Calculated properties

Q: What does a mean-field microkinetic model on optB88-vdW//rev-vdW-DF2 (worse than guessing on published processes) give for thermal ALD of TaN on N-terminated ε-TaN(10-11) from TaF5, then (CH3)2NNH2 (doses: 10 Pa for 2 s then 100 Pa for 10 s, with 5 s purges) (remark: this model missed its lab check; the model lacks some of a nitride's states, so a lack of growth may be false; no growth of TaN, with solid C favoured; that may be false, as this functional puts deposition too far uphill)?
A: The net areal density of N atoms added per cycle at 100 °C is 0.00 atoms/nm², the net areal density of Ta atoms added per cycle at 100 °C is 0.00 atoms/nm², the net areal density of N atoms added per cycle at 200 °C is 0.00 atoms/nm², the net areal density of Ta atoms added per cycle at 200 °C is 0.00 atoms/nm², the net areal density of N atoms added per cycle at 400 °C is 0.00 atoms/nm² and the net areal density of Ta atoms added per cycle at 400 °C is 0.00 atoms/nm².

Task: estimate the RPBE on rescaled r2SCAN geometries result for F bound to the Si vacancy in titanium disilicide (TiSi2) [Cmcm] (symmetry-distinct Si site of lowest energy, 3 F–Ti and 3 F–Si contacts, vacancy creation included, F via conversion of HF to H2, elemental Si reservoir) (remark: not checked against measurements).
Answer: solution energy E_sol excluding zero-point energy 1.86 eV and solution energy E_sol with r²SCAN ZPE 1.81 eV

Task: estimate the scalar-relativistic Hartree-Fock result for the sulfur–germanium neutral-atom pair in isolation (energy: CM frame, scattering: classical, potential: repulsive part, state: lowest found) (remark: not checked against measurements).
Answer: σ_MT(E = 100 eV) 3.42 Å², σ_MT(E = 300 eV) 1.97 Å², σ_MT(E = 1000 eV) 1.01 Å² and σ_MT(E = 3000 eV) 0.476 Å²

Q: What does r2SCAN+rVV10 give for an unsupported (100) nanosheet comprising 6 cationic layers of orthorhombic Pbcn-HfO2 (Miller indices referred to a 4.9 × 5.7 × 5.2 Å cell, under -1.5% biaxial strain, clean surfaces) (remark: not checked against measurements)?
A: The absolute in-plane polar displacement of the cations with respect to the anions at mid-film is 0.023 Å and the magnitude of the out-of-plane cation–anion polar displacement at the film center is 0.000 Å.

Task: estimate the HSE06 result for a missing C atom (VC) in 4H-carborundum (at a cubic (k) C lattice site, total spin moment 0 μB in the 0 charge state and 1 μB in the -1 charge state) (remark: one charge is never the lowest (negative U); such values missed their lab check).
Answer: Franck–Condon relaxation energy in charge state 0 after a vertical transition from charge state -1 0.69 eV, dimensionless Huang–Rhys coupling constant S for the defect relaxing in charge state 0 from its charge -1 geometry 18, effective phonon energy ħΩ in charge state 0, along the 0/-1 configuration coordinate 34 meV, Franck–Condon relaxation energy in charge state -1 after a vertical transition from charge state 0 0.53 eV, dimensionless Huang–Rhys coupling constant S for the defect relaxing in charge state -1 from its charge 0 geometry 17 and effective phonon energy ħΩ in charge state -1, along the 0/-1 configuration coordinate 28 meV

Task: estimate the HSE06 ΔSCF on r2SCAN geometries result for an In atom (neighbours O at 2.06, 2.14, 2.22 and 2.28 Å; H at 1.77 Å; nearest metal Zn at 3.04 Å; 1.77 Å from the defect) at an O vacancy holding two H (charge 0; as two H on metals; the missing O was bonded to 3 In and 1 Zn; nearest metals In at 2.1 Å, Zn at 2.1 Å, In at 2.2 Å, In at 2.6 Å and Zn at 2.9 Å) in amorphous InZnO_x (In/Zn = 1/3) (remark: not checked against measurements; a learned potential made the glass).
Answer: In 3d binding energy relative to the average for indium in the defect-free film 0.12 eV

Q: What does harmonic transition-state theory on rev-vdW-DF2 give for CH3CH(ads) → CH3(ads) + CH(ads) on NbSi2(10-12) with Si termination (remark: this method missed its lab check on barriers)?
A: The log10 of the forward rate constant in s⁻¹ at 200 °C is -5.3, the log10 of the forward rate constant in s⁻¹ at 300 °C is -2.1, the log10 of the forward rate constant in s⁻¹ at 400 °C is 0.2 and the log10 of the backward rate constant in site⁻¹ s⁻¹ at 300 °C and unit coverages is -6.5.

Q: What does a collision-limit estimate on ωB97M(2)//PBE0-D3(BJ) give for the gas-phase reaction Se(CF3)2 → Se(CF3) + CF3 (remark: not checked against measurements)?
A: The log10 of the upper limit to the high-pressure-limit rate constant (s⁻¹) at 200 °C is -10.0, the log10 of the upper limit to the high-pressure-limit rate constant (s⁻¹) at 300 °C is -4.9 and the log10 of the upper limit to the high-pressure-limit rate constant (s⁻¹) at 400 °C is -1.3.